## solid Sn(NO3)4, molecular crystal, space group P21/c, 4 formula units per primitive cell
rev-vdW-DF2 results
remark: this method missed its lab check on differences between like compounds; probably too high, as the crystal has no thermal expansion or disorder
S_gas − S_solid at 298 K and 1 bar: 205 J/(mol K)

## NiO on Ni(111)
rev-vdW-DF2 results
remark: this method missed its lab check
E_ads (negative if bound): -4.11 eV
formation energy with Ni(s), H₂O(g) and H₂(g) as reference states: 1.27 eV

## decomposition of surface-bound SiH₃SiH to surface-bound SiH₃ and SiH on silicon-terminated Mo₅Si₃(110)
harmonic transition-state theory on optB88-vdW//rev-vdW-DF2 results
remark: the same calculation in rev-vdW-DF2 missed its lab check on barriers; the saddle is mainly another motion than the bond's breaking
log10 of the forward rate constant in s⁻¹ at 200 °C: 8.0
log10 of the forward rate constant in s⁻¹ at 300 °C: 8.9
log10 of the forward rate constant in s⁻¹ at 400 °C: 9.5
log10 of the site-normalized backward rate constant in s⁻¹ at unit coverages, 300 °C: 2.9

## amorphous In-Zn-O with In:Zn = 1:1, O atom (bonded to 3 In and 1 Zn; 2.96 Å from the defect) at an O vacancy holding two H (charge +2; as one H on metal and a hydroxyl; the missing O was bonded to 3 In and 1 Zn; nearest metals Zn at 1.9 Å, In at 2.2 Å, In at 2.2 Å, In at 2.7 Å and Zn at 3.3 Å)
DFT-r2SCAN results
remark: not checked against measurements; a learned potential made the glass; the structure isn't a minimum in HSE06; without the cell's charged background, about 0.2 eV higher per unit of positive charge; with the core hole its sign may differ
O 1s XPS binding energy shift (initial-state approximation) referenced to the mean of all O sites in the defect-free film: 0.27 eV
initial-state oxygen 1s core-electron binding energy minus that of the same atom without the defect: 0.28 eV

## Mn in place of one Cu atom in the top plane of the Cu(110) surface
RPBE on rescaled rev-vdW-DF2 geometries results
remark: the same calculation in rev-vdW-DF2 missed its lab check on pure metals
substitutional incorporation energy of an isolated Mn atom, with the displaced Cu placed in solid Cu: -2.88 eV
impurity segregation energy, E(this site) − E(same site type 3.7 Å deep): 0.02 eV

## an isolated pair of neutral He and Au atoms, lowest electronic state found, spin-unrestricted
scalar-relativistic r2SCAN results
twice the total spin projection (2S_z) at 1.4 Å: 1
twice the total spin projection (2S_z) at 1.5 Å: 1
twice the total spin projection (2S_z) at 1.6 Å: 1
twice the total spin projection (2S_z) at 1.8 Å: 1
twice the total spin projection (2S_z) at 2 Å: 1
twice the total spin projection (2S_z) at 2.2 Å: 1

## RhAl [Pm-3m], Rh on Al's site
DFT-r2SCAN results
Ω_rel (supercell size: 216 sites): 2.6 Å^3
nearest defect atom–Rh distance: 2.65 Å
Q_Bader(Rh), defect atom: -0.40 e

## hole-induced peroxide defect (self-trapped holes, net charge +2) in amorphous In-Ga-Zn oxide of atomic ratio In:Ga:Zn = 2:3:1, located within a few Å of an O atom contributing to the VBM, whose bonds were originally 1.92 and 1.94 Å to Zn and 2.02 Å to In, εF at the CBM, relative to the defect-free host
DD-PBE0 results
remark: a learned potential made the glass; not checked against measurements, and a related check on crystals missed; one site in one model
formation energy in charge state +2: 4.73 eV

## surface reaction Al(Me-amd)(CH₃)(ads) → Al(Me-amd)(ads) + CH₃(ads) on NiAl(110) (Al/Ni termination), Me-amd: N,N'-dimethylacetamidinate
harmonic transition-state theory on r2SCAN+rVV10//rev-vdW-DF2 results
remark: the same calculation in rev-vdW-DF2 missed its lab check on barriers
log10 of the forward rate constant in s⁻¹ at 200 °C: 4.6
log10 of the forward rate constant in s⁻¹ at 300 °C: 6.0
log10 of the forward rate constant in s⁻¹ at 400 °C: 7.1
log10 of the site-normalized backward rate constant in s⁻¹ at unit coverages, 300 °C: 8.8

## reaction CCH₂CH₂C* + O* → CCH₂CHC* + OH* on the Ir(211) surface
RPBE//rev-vdW-DF2 results
barrier height from the separately adsorbed reactants: 1.46 eV

## loss of Br⁻ from SnOBr₂ on gas-phase electron attachment to leave neutral SnOBr
PBE0-D3(BJ)//ωB97X-D3(BJ) results
remark: not checked against measurements
Eth (thermochemical, 0 K): -0.96 eV

## gas-phase dissociative attachment (e + Sn(OH)₄ → OH⁻ + Sn(OH)₃)
r2SCAN-D4//ωB97X-D3(BJ) results
remark: not checked against measurements
Eth (thermochemical, 0 K): 1.95 eV

## gaseous Nb(NH2)2⁻, triplet, anion of: diamidoniobium
r2SCAN-D4//ωB97X-D3(BJ) results
E_elec(S = 2) − E_elec(S = 1): 0.00 eV

## a shorted capacitor of polar (Pca21) ZrO2 (001) between Ti-ended TiN(111) electrodes, 8 cation planes thick, rock-salt TiN strained to fit the film, abrupt single-domain model, polarization counted from cubic fluorite
LDA on r2SCAN+rVV10 geometries results
remark: the same calculation in r2SCAN+rVV10 missed its lab check; a band edge is near the Fermi level in r2SCAN+rVV10, so carriers may spill into the film; includes any change in the interface's bonding
change in electron barrier height on polarisation reversal (pointing away from the electrode minus towards it): 0.47 eV

## HCO adsorbate on Si-terminated RhSi(011) with the MnP structure (lattice axes b < a < c)
rev-vdW-DF2 results
net Bader charge of the adsorbate: -0.62 e
work-function difference between the surface with and without the adsorbate, one adsorbate per 1.58 nm²: -0.07 eV
highest unscaled harmonic adsorbate frequency ω_max: 2948 cm^-1

## β-Si₃N₄(0001) with surface group densities of 6.0 nm⁻² (OH) and 6.0 nm⁻² (NH), reaction Ru(tmm)(CO)3 → Ru(tmm)(CO)2* + CO (Ru(tmm)(CO)3 = tricarbonyl(trimethylenemethane)ruthenium) at a full inhibitor layer of bis(dimethylamino)dimethylsilane (bound by SiMe2(NMe2)2 + H* → SiC4H12N* + C2H7N; 2.0 per nm²), lateral cell area 1.50 nm², under 10 Pa of gas
transition-state theory on HSE06-D3(BJ)//r2SCAN+rVV10 results
remark: not checked against measurements; from a constrained structure, not a true saddle; the final products' energy is unknown; the slab has a lower form; with estimated vibrations
log10 of the net rate per site in s⁻¹ at 150 °C, for this reaction in the absence of competing ones: -40.3
log10 of the net rate per site in s⁻¹ at 250 °C, for this reaction in the absence of competing ones: -32.6
log10 of the net rate per site in s⁻¹ at 350 °C, for this reaction in the absence of competing ones: -27.4